formula	space group	system	theory	remark	result	lab value
α-cristobalite SiO2(101) terminated by 4.9 non-geminal single silanol groups per nm²	-	reaction O-HfCl3* + MeOH → O-HfCl2(OMe)* + HCl (co-reactant's ligand exchange; following O-H* + HfCl4 → O-HfCl3* + HCl; the grafted Hf is bonded to one O and one OH of the surface), surface cell area 1.63 nm²	RPBE//r2SCAN+rVV10	not checked against measurements	energy of adsorption before reaction, with negative values for bound states -0.45 eV; reaction energy from separated reactants to separated products 0.19 eV; overall reaction energy at the best site found, separated reactants to separated products 0.18 eV; reaction energy from separated reactants to adsorbed products, before desorption 0.23 eV; desorption energy of the gas-phase product -0.04 eV	-
amorphous In-Ga-Zn oxide (In:Ga:Zn = 1:3:6)	-	Zn atom (bonded to 5 O; 3.69 Å from the defect) at an O vacancy holding two H (charge 0; as two H on metals; the missing O was bonded to 1 Ga and 3 Zn; nearest metals Ga at 1.9 Å, Zn at 2.0 Å, Zn at 2.0 Å, Zn at 2.3 Å and Ga at 3.4 Å)	LAK on r2SCAN geometries	such values missed their lab check; a learned potential made the glass	⁶⁷Zn C_Q 15.2 MHz	-
W(110) (clean surface)	-	reaction C6H9* + H2O → hexyne + OH* at a full inhibitor layer of 3-hexyne (bound by hexyne → C6H9* + ½ H2; 3.4 per nm²), 1.48 nm² supercell, gas pressure 10 Pa	transition-state theory on optB88-vdW//r2SCAN+rVV10	r2SCAN+rVV10 missed its lab check on layers' densities and losses	activation energy for reaction out of the adsorbed state from the Arrhenius equation at 250 °C 0.08 eV; decadic logarithm of the rate coefficient in s⁻¹ for reaction out of the adsorbed state at 250 °C 11.6; log kb (base 10, backward reaction, s⁻¹) at 250 °C 4.0; Arrhenius desorption energy E_des of the gaseous product, T = 250 °C 2.98 eV; log10(k_des/s⁻¹) of the gaseous product at 250 °C -8.3; lg of the reactive collision probability at the surface at 250 °C -15.8	-
reaction Pt(MeCp)(CH3)3* → Pt(CH3)3* + (MeCp)* on Si-terminated PtSi(011) (axes b < a < c)	-	-	harmonic transition-state theory on r2SCAN+rVV10//rev-vdW-DF2	the same calculation in rev-vdW-DF2 missed its lab check on barriers; further bonds break past the saddle	200 °C forward rate constant, log10(k/s⁻¹) 5.1; 300 °C forward rate constant, log10(k/s⁻¹) 6.3; 400 °C forward rate constant, log10(k/s⁻¹) 7.2; log10 of the backward rate constant in site⁻¹ s⁻¹ at 300 °C and unit coverages -13.3; log10 of the reactive sticking coefficient at 300 °C -1.4	-
a regular C-C bond with added 2 F near the interface of SiO2 on the polar faces of 4H-SiC (model 4)	-	1.1 Å into the 4H-SiC from interface 1, the Si face, (0001), of 4H-SiC against SiO2	HISS	one site in one model; the passivant doesn't stay bonded at the defect; not checked against measurements	Eb relative to 2 free F atoms (positive if bound), at fixed charge q = -2 9.21 eV; binding energy (positive if bound) relative to 2 free F atoms (Fermi level at the CBM of 4H-SiC) 7.69 eV	-
the reaction POF3* → PF2O* + F* on Mo(110)	-	-	rev-vdW-DF2	-	dTS(P-F), breaking bond 1.96 Å; imaginary frequency of the transition state (magnitude, rigid slab) 86 cm^-1; q_Bader(ads) at the TS -1.33 e; zero-point energy correction to the forward activation energy -0.01 eV	-
cubic Pt	Fm-3m, No. 225	coherent twin boundary with (111) as the twin plane	r2SCAN meta-GGA	rough	excess volume per unit fault area, ΔV/A 0.04 Å	-
MeCp adlayer on the Rh(111) surface	-	1.01 nm² surface supercell	r2SCAN+rVV10//rev-vdW-DF2	not checked against measurements; the slab's lower magnetic state isn't used	mean formation energy per adsorbate at 1.0 per nm², against CH4(g) and H2(g) 4.50 eV; mean formation energy per adsorbate at 2.0 per nm², against CH4(g) and H2(g) 4.64 eV; mean formation energy per adsorbate at 3.0 per nm², against CH4(g) and H2(g) 4.97 eV	-
bare C54-TiSi2(001)	-	F atom (bonded to B, and to Ti of the surface; one of 2 alike) of intact adsorbed BF3, coverage 0.64 per nm²	RPBE ΔSCF on r2SCAN+rVV10 geometries	not checked against measurements; the thin slab distorts; the surface is metastable, as it has a lower form	F 1s core-level shift (CLS) from F bound to B in gas-phase BF3 after conversion to the vacuum scale by adding the adsorbate-free surface's work function -4.91 eV	-
one Mn atom on free-standing nanoporous graphene with a H-terminated one-ring pore (6 C atoms removed, 6 rim atoms each bonded to one H)	-	-	RPBE on r2SCAN+rVV10 geometries	not checked against measurements; assumes that the spin changes freely	barrier to cross the sheet from its landing position 1.24 eV	-
R-stacked bilayer of trigonal prismatic MoSe2 with the top-layer anions directly above the bottom-layer metal atoms	-	anion sites in capitals, lowest plane first, at a biaxial strain of -4%	HSE06 on r2SCAN+rVV10 geometries	not checked against measurements	VBM energy at K with the top-side vacuum level set to zero -5.568 eV; proportion of the valence-band-edge state localised in layer 1 from the bottom 0.00 %; proportion of the valence-band-edge state localised in layer 2 from the bottom 100 %; CBM energy at 0.56 of the distance from Γ to K, referenced to the top-surface vacuum level -3.848 eV; layer 1 contribution to the CBM (layers counted from the bottom) 55 %; layer 2 contribution to the CBM (layers counted from the bottom) 45 %	-
InGaZnO4 (amorphous, low density, 5.24 g/cm³)	-	O atom (bonded to 3 In and 1 Ga; 3.53 Å from the defect) at interstitial H (charge +1; as a hydroxyl; nearest metals Ga at 2.5 Å, Zn at 2.7 Å, In at 2.9 Å, Ga at 3.0 Å and In at 3.0 Å)	r2SCAN meta-GGA	such values missed their lab check; a learned potential made the glass	C_Q (e²qQ/h) of ¹⁷O -2.63 MHz; quadrupolar asymmetry parameter ηQ 0.67	-
baddeleyite-type HfO2	-	Ta-on-Hf substitution, M_tot = 1 μ_B at q = 0, M_tot = 2 μ_B at q = -1	HSE06 hybrid DFT	such values missed their lab check	E_rel (q = 0, from the q = -1 geometry) 0.84 eV; Huang-Rhys parameter for charge state 0, from the relaxed geometry of charge state -1 16; 1D effective phonon energy ħΩ, charge 0, 0/-1 CCD 45 meV; E_rel (q = -1, from the q = 0 geometry) 0.74 eV; Huang-Rhys parameter for charge state -1, from the relaxed geometry of charge state 0 14; 1D effective phonon energy ħΩ, charge -1, 0/-1 CCD 42 meV	-
hexagonal Ru	P63/mmc, No. 194	(0001)-oriented surface	r2SCAN+rVV10//rev-vdW-DF2	not checked against measurements	E_vac − EF 5.10 eV	Ru (hcp, P63/mmc): work function = 5.4 eV (single crystal, (0001) face)
transition state for the gas-phase protolysis reaction SiBr4 + HCOOH → SiBr3OCHO + HBr	-	reaction path with spin multiplicity 1	ωB97X-D3(BJ)	-	incipient H–Br bond distance 1.77 Å; BO_Mayer(H–Br) of the forming bond 0.47	-
free pair of neutral nickel and copper atoms	-	lowest electronic state found, positive when Cu carries the partial positive charge	scalar-relativistic r2SCAN	-	dipole moment μ at an interatomic distance of 2 Å -0.08 D	-